compound & space group & case & functional & remark & result \\
\hline
monoclinic AsOF & P2$_{1}$ & - & DFT-r2SCAN & - & powder SHG coefficient 0.29 pm/V; maximum second-order NLO coefficient d for co-polarized fundamental and SH waves 0.49 pm/V; Miller δ 0.044 pm/V \\
SrB2S4 & Cccm & at 600 K & DFT-r2SCAN & - & κ$_{lat}$ (a axis) 9.2 W/(m K); b-axis lattice thermal conductivity 2.0 W/(m K); lattice thermal conductivity along [001] 1.9 W/(m K) \\
hexagonal Dy$_{3}$CuSiS$_{7}$ & P6$_{3}$ & - & DFT-r2SCAN & - & rms thermal displacement of S atoms parallel to c at 298 K 0.088 Å; rms thermal displacement of S atoms normal to the c axis at 298 K 0.083 Å \\
NbO2 & C2/m & - & r²SCAN + spin-orbit coupling & The undoped crystal's own electrons and holes change the coefficient by 10 μV/K or more up to 10²¹ per cm³ at 300 K, up to 10²¹ at 600 K and up to 10²¹ at 900 K, and the second set's often at heavier doping and lower temperature too. Those values, of which some even have their sign reversed, hang on the overlap, and on giving electrons and holes the same relaxation time. r2SCAN can close a real gap. HSE06 gives these bands a gap of 0.33 eV & smallest eigenvalue of the σ/τ tensor at zero doping and 300 K 2.1 ×10¹⁸ per Ω m s; smallest eigenvalue of the σ/τ tensor at zero doping and 600 K 3.9 ×10¹⁸ per Ω m s; smallest eigenvalue of the σ/τ tensor at zero doping and 900 K 5.4 ×10¹⁸ per Ω m s \\